[GGA-PBEsol] Ni2GeSi2 in I4/mmm: calculated band-gap energy = 0.0 eV
[HSE06@PBE] YInTe3 in Cc: calculated band-gap energy = 1.3 eV
[rev-vdW-DF2] ReCl6 (rhenium hexachloride) in R-3, at 2 GPa: calculated band-gap energy = 0.0 eV
[HSE06@PBE] ZnCdTe2 in P3m1, -2% uniaxial strain along [11-20]: calculated band-gap energy = 1.3 eV
[GGA-PBE] tetragonal strontium hafnate in I4/mcm, +4.5% biaxial strain in the (001) plane, other dimensions held: calculated band-gap energy = 3.8 eV [experimental value: unstrained SrHfO3 (cubic perovskite, Pm-3m): band gap 6.1 eV]
[AM05] CoRuMn2Ge2 in P-6m2: calculated band-gap energy = 0.0 eV
[r²SCAN] Sc2O3 (scandia) in R-3c, -3% uniaxial strain along [1-100], other dimensions held: calculated band-gap energy = 4.8 eV [experimental value: unstrained Sc2O3 (Ia-3): band gap 6.0 eV (approximate)]
[r2SCAN+rVV10] beta-tin germanium: calculated band-gap energy = 0.0 eV
[HSE06@PBE] CaGe6N8 in Imm2: calculated band-gap energy = 4.2 eV
[GGA-PBEsol] Ga3PSb2 in I-4m2, on the lattice of Al3PSb2: calculated band-gap energy = 0.0 eV
[LDA] SnAgCu2 in Fm-3m: calculated band-gap energy = 0.0 eV
[GGA-PBE] MnNi2P in Fm-3m: calculated band-gap energy = 0.0 eV
[GGA-PBE] GeSi5N8 in Pm: calculated band-gap energy = 3.9 eV
[rev-vdW-DF2] ZnCd3SSe3 in R3m: calculated band-gap energy = 0.6 eV
[PBE+D3] ilmenite-type cadmium metastannate, +4.5% biaxial strain in the (11-20) plane: calculated band-gap energy = 0.8 eV [experimental value: unstrained CdSnO3 (ilmenite, R-3): band gap 3.07 eV]
[r²SCAN] 2H-zinc sulphide, +2.4% shear strain between [11-20] and [1-100]: calculated band-gap energy = 2.6 eV [experimental value: unstrained ZnS (2H, P63mc): band gap 3.91 eV (2 K, gap at Gamma)]